Simulation summary

## MnHg2Pb2 [Fmmm]
MACE-MPA-0 (machine-learned potential) results
shear modulus (Hill average): 17.64 GPa
Young's modulus (Hill average): 45.17 GPa

## CdPbZr2S6 [Pmm2]
PBEsol results
remark: doubtful
electron effective mass: 0.45 electron masses

## CuClBr, two-dimensional structure, on the lattice of NiClBr
PBEsol results
remark: doubtful
work function: 6.0 eV

## SiSeH2 [P4/mmm], on the lattice of SiTeH2
WC results
density of states within about 0.2 eV of the Fermi level: 0.444 states/eV per atom

## Li2Cd2NSb [R3m]
PET-OMat-S (machine-learned potential) results
formation energy: -0.1 eV per atom

## AlB4N5 [R3m], -1% biaxial strain in the (10-10) plane
PBEsol results
electron effective mass: 0.48 electron masses

## ordered Sn0.5Ge0.5 [I-4m2], +0.8% biaxial strain in the (001) plane
r²SCAN results
lattice constant a: 4.362 Å
lattice constant c: 18.36 Å
density: 5.457 g/cm³
mean distance to the nearest neighbour: 2.629 Å
shortest distance from Ge to its first shell of neighbours: 2.554 Å
longest distance from Ge to its first shell of neighbours: 2.660 Å

## HfNb2VO8 [Cmmm], +1.6% uniaxial strain along [001]
PBEsol results
calculated band gap: 0.0 eV